Simulation summary

| Compound | Symmetry | Theory | Remark | Calculated excess of the least direct gap over the band gap in TASK [eV] |
|---|---|---|---|---|
| MgNb2O6 | Pbcn | TASK | - | 0.00 |
| CaAl2ThO6 | #26 | TASK | - | 0.02 |
| MgZnAlO2(BO3) | #10 | TASK | - | 0.56 |
| Hf2Pt2AlSb | #115 | TASK | - | 0.02 |
| TaWFeCoGeSi | #1 | TASK | - | 0.14 |
| dysprosium oxide | #60 | TASK | 4f levels left out | 0.00 |
| Sm4Be2Al2O11 | #5 | TASK | 4f levels left out | 0.00 |
| ScGeTe3 | #148 | TASK | - | 0.43 |
| ScNb3O6 | #182 | TASK | - | 0.00 |
| LiBaGa2AlN4 | #84 | TASK | - | 0.00 |
| Na3AlTe3 | P21/c | TASK | - | 0.12 |
| Mg3InGaO6 | #160 | TASK | - | 0.10 |
| Ta2Ir2AlSb | #122 | TASK | - | 0.00 |
| CaLaAlTiO6 | #7 | TASK | - | 0.03 |
| ZnHfN2 | P3m1 | TASK | - | 0.43 |
| Na12Nb4O15(O2) | P1 | TASK | - | 0.04 |
| CaMgAl2Si2N6 | #7 | TASK | - | 0.08 |
| kyanite (Al2SiO5) | - | TASK | - | 0.11 |
| ScAl3O6 | #146 | TASK | - | 0.15 |
| LaY3Hf2Ta2N10 | Pm | TASK | - | 0.25 |
| La2CoAlO6 | #148 | TASK | - | 0.00 |
| anosovite-type tantalum(V) nitride | - | TASK | - | 0.23 |
| Hf3Pt3CuInSn2 | #44 | TASK | - | 0.37 |
| YSc3O6 | #206 | TASK | - | 0.07 |
| SrLaAlSiO6 | #216 | TASK | - | 0.07 |
| calcium dialuminate | #15 | TASK | - | 0.00 |
| LiZnGeO2(BO3) | Pbam | TASK | - | 0.05 |
| LaAcCoAlO6 | #216 | TASK | - | 0.00 |
| Ba2CaGa2N4 | #52 | TASK | - | 0.12 |
| Sc3GaO6 | #148 | TASK | - | 0.08 |
| SrLa2Ga2O7 | #40 | TASK | - | 0.00 |
| LaYCoAlO6 | #4 | TASK | - | 0.00 |